With MACE-MPA-0 (machine-learned potential), we obtain for rhombohedral CsScSeTe (No. 160) a wavenumber of the lowest-lying optical phonon at the Brillouin zone centre (negative if imaginary) of 57.90 cm⁻¹. Calculations on wurtz-kesterite copper zinc silicon sulfide ([100] axis strained by +2%, remaining dimensions unchanged) with r2SCAN meta-GGA yield a wavenumber of the lowest-lying optical phonon at the Brillouin zone centre (negative if imaginary) of 70.59 cm⁻¹, a one-third of the trace of the high-frequency dielectric tensor of 6.729 and a directionally averaged long-wavelength refractive index of 2.594. Calculations on orthorhombic HfTiSi (No. 69) with PET-OMat-S (machine-learned potential) yield a wavenumber of the lowest-lying optical phonon at the Brillouin zone centre (negative if imaginary) of 112.5 cm⁻¹. Calculations on tetragonal CdGa2SiAs4 (No. 121) with DFT-LDA yield a wavenumber of the lowest-lying optical phonon at the Brillouin zone centre (negative if imaginary) of 60.52 cm⁻¹. Calculations on NiAs-type aluminum arsenide ([0001] axis strained by +2%, remaining dimensions unchanged) with AM05 yield a wavenumber of the lowest-lying optical phonon at the Brillouin zone centre (negative if imaginary) of 148.2 cm⁻¹. Calculations on rhombohedral InGa4PAs4 (No. 160) (under biaxial strain of +0.75% in the (0001) plane) with GGA-PBEsol yield a wavenumber of the lowest-lying optical phonon at the Brillouin zone centre (negative if imaginary) of 37.30 cm⁻¹. With r2SCAN meta-GGA, we obtain for In2GaAl2Sb5 (I-4m2) a wavenumber of the lowest-lying optical phonon at the Brillouin zone centre (negative if imaginary) of 38.86 cm⁻¹. Calculations on L12 CrCo3 (Pm-3m) with r2SCAN meta-GGA yield a wavenumber of the lowest-lying optical phonon at the Brillouin zone centre (negative if imaginary) of 216.9 cm⁻¹. Calculations on trigonal Hf3VP4 (No. 156) with GGA-PBEsol yield a wavenumber of the lowest-lying optical phonon at the Brillouin zone centre (negative if imaginary) of 91.17 cm⁻¹. Calculations on monoclinic B3AlN2As2 (No. 8) with PET-OMat-S (machine-learned potential) yield a wavenumber of the lowest-lying optical phonon at the Brillouin zone centre (negative if imaginary) of -295.3 cm⁻¹. Calculations on Tl2BaSn2Te4 (C2/m) with r2SCAN meta-GGA yield a wavenumber of the lowest-lying optical phonon at the Brillouin zone centre (negative if imaginary) of 18.67 cm⁻¹. Calculations on trigonal SiBiTe3 (No. 162) with rVV10 yield a wavenumber of the lowest-lying optical phonon at the Brillouin zone centre (negative if imaginary) of 20.18 cm⁻¹. Calculations on L12 titanium trialuminide with r2SCAN meta-GGA yield a wavenumber of the lowest-lying optical phonon at the Brillouin zone centre (negative if imaginary) of 271.2 cm⁻¹. With GGA-PBEsol, we obtain for tetragonal Cu4S3O (No. 121) (at a pressure of 5 GPa) a wavenumber of the lowest-lying optical phonon at the Brillouin zone centre (negative if imaginary) of 78.92 cm⁻¹. With r2SCAN meta-GGA, we obtain for RbMg4P2As (P4/mmm) a wavenumber of the lowest-lying optical phonon at the Brillouin zone centre (negative if imaginary) of 35.52 cm⁻¹, a Tr(κL)/3 at room temperature of 2.495 W/m-K, a 300 K lattice thermal conductivity (LTC) transverse to the c axis of 3.420 W/m-K, a κph ∥ c at room temperature of 0.645 W/m-K and a mean phonon thermal conductivity κph at room temperature, excluding phonon-isotope scattering of 2.558 W/m-K. With GGA-PBEsol, we obtain for orthorhombic WSi3C4 (No. 38) a wavenumber of the lowest-lying optical phonon at the Brillouin zone centre (negative if imaginary) of 110.1 cm⁻¹. With r2SCAN meta-GGA, we obtain for BaPt3Cu2 (P6/mmm) a wavenumber of the lowest-lying optical phonon at the Brillouin zone centre (negative if imaginary) of 72.54 cm⁻¹. With PET-MAD-S 1.6 (machine-learned potential), we obtain for trigonal AlGeP (No. 156) a wavenumber of the lowest-lying optical phonon at the Brillouin zone centre (negative if imaginary) of 72.56 cm⁻¹. Calculations on cubic PtAg3 (No. 221) ([111] axis strained by +3%, remaining dimensions unchanged) with r2SCAN meta-GGA (remark: doubtful: differences from other cells or methods may come from unequal k-meshes, smearings or other settings) yield a wavenumber of the lowest-lying optical phonon at the Brillouin zone centre (negative if imaginary) of 99.15 cm⁻¹. With MACE-MPA-0 (machine-learned potential), we obtain for orthorhombic Zr2CoSi2 (No. 71) (using the Zr2PdSi2 cell parameters) a wavenumber of the lowest-lying optical phonon at the Brillouin zone centre (negative if imaginary) of 117.1 cm⁻¹. Calculations on trigonal Cs2CaMnBr6 (No. 164) with PET-OMat-S (machine-learned potential) yield a wavenumber of the lowest-lying optical phonon at the Brillouin zone centre (negative if imaginary) of 18.12 cm⁻¹. With GGA-PBEsol, we obtain for cubic barium disilicide (under uniaxial strain of +1% in the [001] direction) a wavenumber of the lowest-lying optical phonon at the Brillouin zone centre (negative if imaginary) of 54.54 cm⁻¹. With GGA-PBEsol, we obtain for hexagonal PdRuGe (No. 194) a wavenumber of the lowest-lying optical phonon at the Brillouin zone centre (negative if imaginary) of -42.24 cm⁻¹. Calculations on cubic MgPtAgIn (No. 216) with PET-OMAD-S (machine-learned potential) yield a wavenumber of the lowest-lying optical phonon at the Brillouin zone centre (negative if imaginary) of 80.58 cm⁻¹. Calculations on geikielite (magnesium metatitanate) (No. 148) (under uniaxial strain of -3% in the [0001] direction) with r2SCAN meta-GGA yield a wavenumber of the lowest-lying optical phonon at the Brillouin zone centre (negative if imaginary) of 236.4 cm⁻¹, a Tr(κL)/3 at room temperature of 14.47 W/m-K, a 300 K lattice thermal conductivity (LTC) transverse to the c axis of 14.87 W/m-K, a κph ∥ c at room temperature of 13.67 W/m-K and a mean phonon thermal conductivity κph at room temperature, excluding phonon-isotope scattering of 14.64 W/m-K. As measured, unstrained MgTiO3 (R-3) has a thermal conductivity of 6.7 W/(m K) (ceramic, 298 K, 1.7% porosity). With GGA-PBEsol, we obtain for trigonal HgZn2Te3 (No. 156) (sheared by +3.6% between the [1-100] and [11-20] axes) a wavenumber of the lowest-lying optical phonon at the Brillouin zone centre (negative if imaginary) of 23.04 cm⁻¹. With PET-MAD-S 1.6 (machine-learned potential), we obtain for trigonal CdSn2Se2Te (No. 156) (under biaxial strain of -1.5% in the (0001) plane) a wavenumber of the lowest-lying optical phonon at the Brillouin zone centre (negative if imaginary) of 45.11 cm⁻¹. With r2SCAN meta-GGA, we obtain for LiNbO3-type zinc metastannate (No. 161) (under biaxial strain of +3% in the (11-20) plane) a wavenumber of the lowest-lying optical phonon at the Brillouin zone centre (negative if imaginary) of 94.21 cm⁻¹, a one-third of the trace of the high-frequency dielectric tensor of 4.462 and a directionally averaged long-wavelength refractive index of 2.112. Calculations on rhombohedral PbB2HfS6 (No. 148) with MACE-MPA-0 (machine-learned potential) yield a wavenumber of the lowest-lying optical phonon at the Brillouin zone centre (negative if imaginary) of 37.29 cm⁻¹. With GGA-PBEsol, we obtain for trigonal SrRuTeO6 (No. 149) (at a pressure of 5 GPa) a wavenumber of the lowest-lying optical phonon at the Brillouin zone centre (negative if imaginary) of 134.7 cm⁻¹. Calculations on rhombohedral cesium hexafluoroosmate(V) (No. 166) with MACE-MPA-0 (machine-learned potential) yield a wavenumber of the lowest-lying optical phonon at the Brillouin zone centre (negative if imaginary) of 33.80 cm⁻¹. Calculations on zinc-blende gallium(III) arsenide (No. 216) (sheared by +4.5% between the [001] and [110] axes) with r2SCAN meta-GGA yield a wavenumber of the lowest-lying optical phonon at the Brillouin zone centre (negative if imaginary) of 257.6 cm⁻¹.